Computed values

| crystal | space group | system | theory | remark | result |
|---|---|---|---|---|---|
| calcium nickel oxide (Ca4NiO6) | R-3c | antisite Ni on the Ca sublattice (Ni_{Ca}), crystallographic site 6a located at 0, 0, 0.25 | r2SCAN with HSE06 band edges | further charges may be stable | zero-phonon line for electron capture in charge state +1 1.66 eV; Franck–Condon shift for electron capture at charge +1 1.11 eV; average vibrational quantum for electron capture by a centre of charge +1 40 meV; lower-bound Huang-Rhys factor for capture of an electron by the defect with charge +1 27.6; classical CC-diagram barrier to nonradiative electron trapping by a defect of charge +1 0.07 eV |
| Sr8Rh2Pd | P-1 | - | DFT (r2SCAN) | - | electric field gradient Vzz at Rh -3.54 ×10²¹ V/m²; η of the EFG at Rh 0.32; electric field gradient Vzz at Pd -4.34 ×10²¹ V/m²; η of the EFG at Pd 0.92; modulus of the palladium nuclear quadrupole coupling e²Qq/h 69.3 MHz; Pd NQR frequency ν_NQR (highest line) 18.6 MHz |
| tetragonal BaSrTi2O6(110) [perovskite (100)] on top of tetragonal CaHCl(001) | - | - | r2SCAN+rVV10 | - | interface separation energy 0.60 J m⁻²; interfacial dipole 0.90 eV |
| Ca2GeSiN4 | I-4 | antisite Ge on the Si sublattice (Ge_{Si}), in equilibrium with the competing phases the host would decompose into | r2SCAN with HSE06 band edges | further charges may be stable | formation energy with the Fermi level at midgap 0.00 eV |
| calcium iridate (CaIrO3) | R-3 | - | DFT (r2SCAN) | - | modulus of the iridium nuclear quadrupole coupling e²Qq/h 170 MHz; Ir NQR frequency ν_NQR (highest line) 85.1 MHz |
| Ca2AuSb | Fm-3m | C on Sb's site | hybrid DFT (HSE06) | - | charge-state transition level (0/1−) referenced to the VBM 0.00 eV; charge-state transition level (0/1−) under the CBM 0.36 eV |
| indium chromium vanadium fluoride (InCrVF6) | P312 | - | r2SCAN+U | - | one-dimensional rms displacement of In atoms at 298 K 0.173 Å; one-dimensional rms displacement of Cr atoms at 298 K 0.116 Å; one-dimensional rms displacement of V atoms at 298 K 0.118 Å; one-dimensional rms displacement of F atoms at 298 K 0.147 Å |
| film of TaN on GaN(0001) | - | - | DFT (r2SCAN) | - | interfacial energy -0.19 J m⁻² |
| intermetallic FeNiPtCu | I-4m2 | - | r2SCAN + SOC | - | magnetic anisotropy energy density 1.72 MJ/m³; E_MCA 0.27 meV per magnetic atom; μ₀H_a 4.4 T; magnetic hardness parameter 1.51; theoretical (BH)_max 187 kJ/m³ |
| copper gold antimonide (CuAuSb4) | P2_1/c | - | DFT (r2SCAN) | - | electric field gradient Vzz at Au -1.63 ×10²¹ V/m²; η of the EFG at Au 0.68 |
| intermetallic TaNb5Ir2 | P-4m2 | 193Ir Mössbauer effect | DFT (r2SCAN) | - | quadrupole splitting ΔEQ of Ir -0.33 mm/s; electric field gradient Vzz at Ir -2.05 ×10²¹ V/m²; η of the EFG at Ir 0.49 |
| potassium iron vanadium sulfide (KFeVS3) | P2_1/m | - | hybrid DFT (HSE06) | - | theoretical band gap 1.55 eV |